tungsten molybdenum selenide WMoSe4 (P-6m2, no. 187)
functional: r2SCAN and r2SCAN+rVV10
remark: signs depend on the cell's orientation
electrons' part of the Pockels coefficient (r22): 0.21 pm/V